We ran DFT-r2SCAN on Zn4Au4InMgBa2 (space group #12) and found that its average distance from Mg to its 12 nearest neighbors is 2.959 Å and its average distance from In to its 12 nearest neighbors is 2.981 Å.